Calculated properties

At the DFT-LDA level, a neutral Y antisite on the Ga site (YGa) in tetragonal Ga₂Au₂Y in I4/mmm (25-atom cell, from the pure elements) (remark: doubtful: it includes the strain energy of another functional's geometry) shows a defect formation energy of -0.3 eV.